First-principles data

Calculations on Sc3ZnAl3Ge2 (space group P-62m) with r2SCAN yield a Zn NQCC (absolute value) of 5.83 MHz, a highest zero-field quadrupole resonance frequency of the Zn nuclei of 1.75 MHz, an EFG tensor eigenvalue Vzz for Al of 0.46 ×10²¹ V/m², an asymmetry parameter of the electric field gradient at Al of 0.44, an Al NQCC (absolute value) of 1.64 MHz and a highest zero-field quadrupole resonance frequency of the Al nuclei of 0.474 MHz.

With r2SCAN, we obtain for Zr2Ti3Ir (space group R-3m) a shortest Ti–Ir bond length of 2.59 Å and a shortest Zr–Ti bond length of 3.01 Å.

With r2SCAN, we obtain for Cu2CdSiSe4 (space group I-42m) an EFG tensor eigenvalue Vzz for Cu of -0.57 ×10²¹ V/m², an asymmetry parameter of the electric field gradient at Cu of 0.00, a Cu NQCC (absolute value) of 3.01 MHz, a highest zero-field quadrupole resonance frequency of the Cu nuclei of 1.51 MHz, an EFG tensor eigenvalue Vzz for Cd of 6.36 ×10²¹ V/m² and an asymmetry parameter of the electric field gradient at Cd of 0.00.

With r2SCAN, we obtain for RbPaIrO6 (space group Imma) a magnetic moment per atom of 0.0 μ_B/atom.